Crystal; Space group; Functional; Calculated band gap Eg [eV]
NiRh2O4; Imma; r²SCAN+U; 1.12
barium metasilicate; P2₁2₁2₁, no. 19; HSE06; 6.38
NbCu₂O₃; C2/m, no. 12; r²SCAN; 0.95
NbFeCaSrO₆; C2/c, no. 15; HSE06; 2.37
Ni₅SrSi₃; Cmcm, no. 63; r²SCAN; 0.00
GaAg₂BO₄; Cmc2₁, no. 36; r²SCAN; 0.95
MnCrTaC₂P; P6₃mc, no. 186; r²SCAN; 0.00
Ga₅BaSi₃; Cm, no. 8; r²SCAN; 0.00